Sr2LaSbO6 in P21/c, monoclinic, neutral Sr monovacancy, pure-element reservoirs, 40-atom supercell; DFT (r2SCAN); E_form: 9.1 eV
Ta2Sn3SSe9 in P3m1, neutral Ta vacancy (site 1 of 2), 45-atom cell, from the pure elements; PET-MAD-S 1.6 (machine-learned potential) (remark: doubtful: it includes the strain energy of another functional's geometry); E_form: 3.7 eV
La2Ni3ZnSi4 in P-4m2, tetragonal, neutral Si monovacancy (site 3 of 3), pure-element reservoirs, 30-atom supercell; BEEF-vdW (remark: doubtful: it includes the strain energy of another functional's geometry); E_form: 2.4 eV
NbPtS3Se in Pm, monoclinic, neutral S monovacancy (site 1 of 3), pure-element reservoirs, 24-atom supercell; PET-OMAD-S (machine-learned potential) (remark: doubtful: it includes the strain energy of another functional's geometry); E_form: 1.6 eV
ordered LaGa0.5Al3.5 in P-4m2, tetragonal, neutral Ga on the La site, pure-element reservoirs, 30-atom supercell; DFT (r2SCAN); E_form: 3.4 eV
Ru2CuZn9 in P4/mmm, tetragonal, neutral Ru monovacancy, pure-element reservoirs, 48-atom supercell; DFT (r2SCAN); E_form: 0.7 eV
Sr3Ag2 in R-3, neutral Ag-on-Sr antisite (4-fold site), 30-atom cell, Ag-rich; vdW-DF-C09 (remark: doubtful: it includes the strain energy of another functional's geometry); E_form: 1.4 eV
Ga7P3As2Sb2 in Cm, neutral F interstitial, 42-atom cell, from the pure elements; DFT (r2SCAN); E_form: -2.3 eV
Sr2Mg4Sn3Bi in P-4m2, tetragonal, neutral Mg monovacancy (site 2 of 3), pure-element reservoirs, 30-atom supercell; DFT (PBEsol); E_form: 1.5 eV
RhPd2In4 in I4/mmm, tetragonal, neutral Pd on the Rh site, pure-element reservoirs, 28-atom supercell; vdW-DF3-opt2 (remark: doubtful: it includes the strain energy of another functional's geometry); E_form: -0.2 eV
Sc6Ag5Bi in Immm, neutral Ag vacancy (site 1 of 3), 24-atom cell, from the pure elements; hybrid DFT (HSE06) (remark: doubtful: it includes the strain energy of another functional's geometry); E_form: 1.3 eV
BaAuAl6 in P4/mmm, neutral Ba-on-Al antisite (5-fold site), 32-atom cell, from the pure elements; DFT (PBEsol); E_form: 1.5 eV
TaNbCN in P63mc, hexagonal, neutral Nb on the Ta site, pure-element reservoirs, 32-atom supercell; DFT (PBEsol); E_form: 0.0 eV
H2Cd2O3, neutral O monovacancy (6-fold site) in a sheet, pure-element reservoirs, 28-atom supercell; DFT (r2SCAN); E_form: 3.5 eV
ordered Sn0.6Ge0.4 in Cm, monoclinic, neutral Sn monovacancy (site 1 of 6), 30-atom host supercell, Ge-rich regime; DFT (LDA) (remark: doubtful: it includes the strain energy of another functional's geometry); E_form: 1.9 eV
Ca5Si2Bi in Fmmm, orthorhombic, neutral Bi monovacancy, pure-element reservoirs, 32-atom supercell; DFT (r2SCAN); E_form: 3.5 eV